Calculated properties

r2SCAN+rVV10 run on Al(111) with Ru on 1/4 of the lattice sites of the first layer (remark: the added element's arrangement is assumed) finished: d-band centre of top-layer Ru relative to the Fermi level = -1.17 eV